With r2SCAN ΔSCF on r2SCAN+rVV10 geometries, we obtain for a surface O atom (bonded to H and 2 Al, and to B of the adsorbate; donating 2 H bonds to O; 0.2 Å above the adsorbate-free surface's top heavy atom) beside intact adsorbed BF3 on hydroxylated α-Al₂O₃ (0001) facet with bridge-bonded OH at a surface concentration of 15.3/nm² (surface coverage 0.73 nm⁻²) (remark: its lab check passed, but had no case like this) an O 1s BE (vs. E_vac of the adsorbate-free surface, one-point calibration to experiment) of 537.23 eV, a XPS chemical shift of O 1s from the substrate component of 2.99 eV, an initial-state O 1s chemical shift referenced to the substrate signal of 2.23 eV and a final-state (screening) contribution to the O 1s binding energy shift from the substrate line of 0.76 eV.
Calculations on a surface O atom (bonded to H and Si, and to Hf of the adsorbate; level with the adsorbate-free surface's top heavy atom) beside the adsorbed product of the step Hf-O-H* + SiH3(NiPr2) → Hf-O-SiH3* + HNiPr2 (earlier: HfCl4 binds at O-H and loses Cl as HCl, then H2O replaces the grafted group's Cl with OH, releasing HCl (three times)) on α-cristobalite SiO₂(101) with 4.9 Q³ silanols/nm² (surface coverage 0.61 nm⁻²) with HSE06 ΔSCF on r2SCAN+rVV10 geometries (remark: its lab check passed, but had no case like this; the product may have lower forms) yield an O 1s BE (vs. E_vac of the adsorbate-free surface, one-point calibration to experiment) of 539.69 eV and a XPS chemical shift of O 1s from the substrate component of 1.74 eV.